Compound & Symmetry & System & Method & E$_f$ [eV] \\
\hline
Sr$_3$Rh$_2$Cu & R$\bar{3}$c & Rh$_\text{i}^{0}$ defect, vs. pure elements, 24 atoms/cell & DFT-r2SCAN & 0.90 \\